First-principles data

chalcopyrite-type CuPN2, O_N / the study of a defect in HSE06 (with r²SCAN's lattice and size correction) / O donor level below the conduction band minimum (HSE06): 1.20 eV / HSE06 defect acceptor level above the VBM: 2.14 eV / ionisation energy of the defect's deepest level with respect to the nearer band edge (HSE06): 1.20 eV